Computed values

According to TM, ScPd$_5$In$_2$ (I4/mmm, tetragonal) has a density of states within about 0.2 eV of the Fermi level of 0.327 states/eV per atom.